First-principles data

| Compound | Space group | Functional | Calculated band gap [eV] |
|---|---|---|---|
| Fr<sub>2</sub>NaCuF<sub>6</sub> | Fm-3m | HSE | 3.73 |
| Ra<sub>2</sub>Pb<sub>3</sub>O<sub>8</sub> | C2/m | HSE | 2.23 |
| ZrSnS4 | C2/m | HSE | 0.85 |
| Ce4N2S3 | C2/m | HSE | 1.07 |
| EuB<sub>2</sub>O<sub>4</sub>Cl | P-1 | HSE | 1.73 |
| Sr<sub>2</sub>SbAs<sub>2</sub> | P4/mbm | HSE | 0.00 |
| C<sub>22</sub>H<sub>40</sub>N<sub>2</sub>O<sub>4</sub> | P-1 | r²SCAN+rVV10 | 3.45 |
| Ba<sub>2</sub>RhAuGe | P4/nmm | HSE | 0.00 |